{"compound": "(11-20) Sc2PBi surface", "space_group": "R-3m", "system": "t_film = 7.6 Å", "method": "r2SCAN+SOC", "surface energy [J/m2]": 1.16}
{"compound": "Pd-Cu-Ga compound Pd2Cu3Ga8", "space_group": "Cmmm", "system": "(010) facet, t_film = 18.4 Å", "method": "r2SCAN+SOC", "remark": "doubtful", "work function [eV]": 4.41}
{"compound": "HfPdSi", "space_group": "P21/m", "system": "(010) surface, 3.9 Å film", "method": "DFT-PBEsol", "surface energy [J/m2]": 2.31}
{"compound": "Mg-Ti-Pt compound MgTi2Pt2", "space_group": "P4/mbm", "method": "MACE-MPA-0 (machine-learned potential)", "formation energy [eV/atom]": -0.77}
{"compound": "La-V-Sn compound LaV6Sn6", "space_group": "P6/mmm", "system": "(10-11) facet, t_film = 12.7 Å", "method": "BLYP", "remark": "doubtful: it includes the strain energy of another functional's geometry", "surface energy [J/m2]": 0.76}
{"compound": "fcc copper", "system": "vanadium on a lattice site, site fraction 1/27", "method": "DFT-HSE06", "density of states within about 0.4 eV of the Fermi level [states/eV per atom]": 0.279, "spin polarisation near the Fermi level [%]": 2.77, "net spin moment of the cell [μB]": 3.098, "largest spin moment on one atom [μB]": 2.456}
{"compound": "ruthenium diboride", "space_group": "Pmmn", "system": "silicon-for-ruthenium substitution, with 25% silicon", "method": "DFT (LDA)", "density of states within about 0.4 eV of the Fermi level [states/eV per atom]": 0.325}
{"compound": "Cr4GeSe8", "space_group": "F-43m", "system": "neutral Ge-on-Se antisite (3-fold site), 26-atom cell, from the pure elements", "method": "DFT-r2SCAN", "remark": "doubtful: the cell isn't fully relaxed", "formation energy [eV]": 3.27}
{"compound": "Sc-Zr compound ScZr8", "system": "film, in (001) orientation,, approximately 9 Å thick, with Hf on the outermost Sc sites", "method": "optPBE-vdW", "work function [eV]": 4.11}
{"compound": "SrMoF6", "space_group": "R-3", "system": "In substituting for Mo, 1 in 4", "method": "DFT-r2SCAN", "spin polarisation near the Fermi level [%]": 100, "net spin moment of the cell [μB]": 5, "largest spin moment on one atom [μB]": 1.047}
{"compound": "Fe6GaSi", "space_group": "P4/mmm", "method": "DFT-PBEsol", "density of states within about 0.4 eV of the Fermi level [states/eV per atom]": 0.954, "spin polarisation near the Fermi level [%]": -6.14, "largest spin moment on one atom [μB]": 2.498, "magnetocrystalline anisotropy (positive for an easy axis) [meV/atom]": -0.006, "magnetocrystalline anisotropy per volume (positive for an easy axis) [MJ/m³]": -0.087, "orbital moment of the most magnetic element [μB]": 0.039}
{"compound": "indium gallium selenide (InGaSe3)", "space_group": "Cmc21", "system": "2D slab, layer count 1", "method": "rVV10", "electron effective mass [m_e]": 0.19}